First-principles data

formula & space group & case & functional & remark & result \\
\hline
triclinic Al$_{7}$GaN$_{4}$P$_{4}$ & P1, #1 & - & PBEsol+D3(BJ) & doubtful: the gap is so narrow that the bands may be crossed or inverted & theoretical band gap 0.13 eV \\
monoclinic Sc$_{4}$AuSeS$_{2}$ & P2/m, #10 & neutral N at an interstitial site, 32-atom cell, from the pure elements & r2SCAN-L & doubtful: it includes the strain energy of another functional's geometry & energy of formation -0.50 eV \\
hexagonal Co$_{7}$P$_{4}$ & P$\bar{6}$m2, #187 & neutral vacancy on the P sublattice (8-fold site), 33-atom cell, Co-rich & TM & doubtful: it includes the strain energy of another functional's geometry & energy of formation 2.05 eV \\
Zr6N5 & C2/m & (110) surface, 9.3 Å film & r2SCAN+SOC & doubtful: it includes the strain energy of another functional's geometry & γ$_{surf}$ 2.33 J m⁻² \\
orthorhombic CaTi$_{2}$O$_{4}$ & Cmcm, #63 & Y at the Ca position, 1 in 6 & GGA-PBEsol & - & DOS near E$_{F}$ (about ±0.4 eV) 0.430 states/eV per atom \\
Cs4CrTe4 & I-42m & (110) surface, 15.9 Å film & HSE & doubtful: the step to a band edge, which was taken from another method's bands, may not hold here & theoretical band gap 1.15 eV \\
Ga2AlB5N8 & Pm & neutral B vacancy (site 2 of 5), 32-atom cell, from the pure elements & PET-OMat-S (machine-learned potential) & - & energy of formation 6.01 eV \\
Si4C & C2/m & - & GGA-PBEsol & - & DOS near E$_{F}$ (about ±0.4 eV) 0.189 states/eV per atom \\
monoclinic CaMg$_{5}$Se$_{6}$ & C2/m, #12 & - & HSE & - & shortest interatomic distance 2.665 Å \\
H6CoN2Cl2 & Imma & neutral Cl vacancy, 44-atom cell, from the pure elements & GGA-PBEsol & - & energy of formation 2.87 eV \\
(110)-oriented tetragonal Sr$_{2}$AgGa surface & P4/mmm, #123 & 13.5 Å film & v2-sregTM & - & work function Φ 2.84 eV \\
hexagonal Ba$_{6}$GaBi$_{2}$ & P$\bar{6}$2m, #189 & - & HSE & doubtful: it includes the strain energy of another functional's geometry & ΔE$_{f}$ -0.71 eV/atom \\